DFT results

PBE0@PBE predicts that HgMg7Se6Te2 [Amm2] has a theoretical direct gap E_g,dir of 3.000 eV.